Calculated properties

crystal & space group & method & average electronic dielectric constant & average static dielectric constant & average polar optical phonon energy ħω_po [meV] & mean phonon energy [meV] \\
\hline
Ag2GaBS4 & I-4 & r2SCAN meta-GGA & 6.70 & 9.4 & 37 & 31 \\